## Ag₂AlGaS₄ [I4̄, no. 82]
PBEsol+D3(BJ) results
K0: 80 GPa